DFT results

Q: What does DFT-r2SCAN give for WFeRuZn (F-43m)?
A: The absorption cross section per unit volume of a small sphere in water from 400 to 700 nm is 8.1 μm²/μm³ and the absorption cross section per unit volume of a small sphere in water from 700 to 1350 nm is 3.7 μm²/μm³.

Task: estimate the r2SCAN+rVV10 result for TiNF (Pmmn).
Answer: modulus of elasticity in shear 59.2 GPa, elastic modulus (E) 144 GPa, negative ratio of transverse to axial strain 0.22, volumetric mass density 3.94 g/cm³, inverse volume compressibility 52.4 GPa and universal anisotropic index 6.1

Q: What does r2SCAN+U give for BaZnCrF7 (P21/c)?
A: The local magnetic moment on Cr is 2.38 Bohr magnetons.

Q: What does DFT-r2SCAN give for HgPd2PtO6 (Cmmm)?
A: The worst-axis resistivity scaling figure of merit ρ_0 × λ is 532 ×10⁻¹⁶ Ω m².

Task: estimate the r2SCAN+rVV10 shifted to the HSE06 gap result for Rb3USn2S6 (C2/m).
Answer: static index of refraction (electronic only) 2.54, ion-clamped dielectric constant 6.47, real refractive index (589 nm) 2.97, optical birefringence (λ → ∞) 0.372, refractive-index anisotropy at 589 nm 0.761 and direct absorption onset at α = 1 μm⁻¹ 1.95 eV

Q: What does r2SCAN+U give for CoMnCrO4 (P4122)?
A: The elastic constant C11 is 312 GPa, the elastic constant C12 is 99.7 GPa, the elastic constant C13 is 144 GPa, the elastic constant C33 is 248 GPa, the elastic constant C44 is 87.4 GPa and the elastic constant C66 is 39.3 GPa.

Q: What does r2SCAN+U give for Na2Ni(SeO3)2 (P-3)?
A: The average net Bader charge per Na atom is 0.90 e, the average net Bader charge per Ni atom is 1.37 e, the average net Bader charge per Se atom is 1.96 e and the average net Bader charge per O atom is -1.18 e.

Task: estimate the r2SCAN+rVV10 result for Sc(NO3)2(OH)·3H2O (P-1).
Answer: O 2p PDOS per atom integrated over occupied states 4.7 and centroid of the occupied O 2p PDOS (E_VBM = 0) -3.00 eV

Task: estimate the r2SCAN+rVV10 result for Cs3LaBi2O6 (P-3m1).
Answer: electron mass m* in the basal (ab) plane 1.4 m_e and electron effective mass along c 5.3 m_e

Q: What does r2SCAN+U shifted to the HSE06 gap give for Mn3WO6 (R3)?
A: The ordinary refractive index at 589 nm is 2.39 and the c-axis refractive index at 589 nm is 2.35.

Task: estimate the r2SCAN+rVV10 result for C2H6K3O8P (P-1).
Answer: theoretical E_g^dir 5.42 eV

Q: What does DFT-r2SCAN give for La4C5Cl2 (C2/m)?
A: The bulk modulus B_0 is 56 GPa.

Task: estimate the r2SCAN + SOC result for NaBiS2 (R-3m).
Answer: valence-band spin splitting 0.00 meV, linear-in-k valence-band spin-splitting parameter 0.00 eV Å, spin splitting of the conduction band 0.00 meV and conduction-band spin-splitting coefficient α 0.00 eV Å

Q: What does DFT-HSE06 give for Na2MnPuSe4 (P2/m)?
A: The theoretical energy band gap is 0.35 eV.

Task: estimate the r2SCAN+U+rVV10 result for VCl2·2H2O (C2/m).
Answer: effective mass of electrons 2.00 m_e

Task: estimate the r2SCAN+rVV10 shifted to the HSE06 gap result for C12H10O12Pb3 (C2/c).
Answer: n (λ = 589 nm, E at 22° to a) 1.84, refractive index n for 589 nm light polarised at 25° to the c axis 1.87 and RI at 589 nm (along b) 1.89

Task: estimate the r2SCAN+rVV10 result for SrCa3N (P21/c).
Answer: volume 31.9 Å³ per atom

Task: estimate the r2SCAN+rVV10 shifted to the HSE06 gap result for CsTl2ZnCl5 (I4/mcm).
Answer: direct absorption onset at α = 1 μm⁻¹ 4.50 eV, theoretical absorption onset energy minus bandgap 0.12 eV, direct absorption onset at α = 10 μm⁻¹ 5.01 eV, direct contribution to the absorption coefficient at 589 nm 0.00 per μm and limiting efficiency of a 0.5-micrometre-thick solar cell based on the direct absorption spectrum 0.0 %

Q: What does r2SCAN+rVV10 give for Al2(SeO3)3·6H2O (P-62c)?
A: The main component V_zz of the EFG tensor at Al is -0.29 ×10²¹ V/m², the quadrupole asymmetry parameter for aluminum is 0.00, the size of the Al NMR quadrupolar coupling C_Q is 1.01 MHz, the highest Al NQR frequency is 0.303 MHz, the main component V_zz of the EFG tensor at Se is -36.4 ×10²¹ V/m² and the quadrupole asymmetry parameter for selenium is 0.16.

Task: estimate the DFT-r2SCAN result for Sc3AgGa2 (P-3m1).
Answer: volume 19.2 Å³ per atom

Q: What does DFT-r2SCAN give for Au7Sn (C2/m)?
A: The absorption cross section per unit volume of a small sphere in water from 400 to 700 nm is 23 μm²/μm³ and the absorption cross section per unit volume of a small sphere in water from 700 to 1350 nm is 2.5 μm²/μm³.

Task: estimate the DFT-r2SCAN result for CsDy(SeO4)2 (P-3).
Answer: energy spacing of the two uppermost valence bands 0.00 eV

Task: estimate the DFT-r2SCAN result for Pd8AgGa2 (C2/m).
Answer: real part of the dielectric function at 633 nm -8.8 and Im(ε) at 633 nm 18

Task: estimate the DFT-r2SCAN result for Ba3Mg2Au4 (C2/m).
Answer: intensity reflection coefficient at 450 nm 47 %, intensity reflection coefficient at 550 nm 67 %, intensity reflection coefficient at 633 nm 64 % and intensity reflection coefficient at 650 nm 64 %